Calculated properties

Q: What does hybrid DFT (HSE06) give for Zr on Hf's site in monoclinic HfO2 [P21/c] (charge -1, spin 1/2, about C1 symmetry, nucleus: Hf with 7 O at 2.05 to 2.25 Å, 3.57 Å from the atom with the most spin) (remark: hardly checked against measurements for such a metal; the orbital term is left out, and may be large; the isotropic part lacks core polarization)?
A: The isotropic ¹⁷⁷Hf hyperfine coupling a is 7.50 MHz and the axial ¹⁷⁷Hf hyperfine coupling b (A∥ = a + 2b) is 0.29 MHz.